* V_O in low-density a-InGaZnO₄ (4.75 g/cm³), sample-averaged: DD-PBE0 + transition-state theory with r²SCAN prefactors (remark: a learned potential made the glass; not checked against measurements) log₁₀(D / cm² s⁻¹) in charge state +2 at 100 °C -24.0, log₁₀(D / cm² s⁻¹) in charge state +2 at 200 °C -19.2, log₁₀(D / cm² s⁻¹) in charge state +2 at 300 °C -16.1, log₁₀(D / cm² s⁻¹) in charge state +2 at 400 °C -13.9
* amorphous SiO₂ with 4.1×10¹⁴ OH/cm², reaction O-H* + MoCl5 → O-MoCl4* + HCl at a full inhibitor layer of acetic acid (bound by AcOH + OH* → C2H3O2* + H2O; 3.4 per nm²), surface cell area 1.45 nm², p = 10 Pa: transition-state theory on optB88-vdW//r²SCAN+rVV10 (remark: not checked against measurements; one patch of a glass that a learned potential made; the slab has a lower form; with estimated vibrations) log10(r_net / s⁻¹) per site at 250 °C, competing reactions neglected -12.2, log10(r_net / s⁻¹) per site at 400 °C, competing reactions neglected -9.6, log10(r_net / s⁻¹) per site at 550 °C, competing reactions neglected -7.9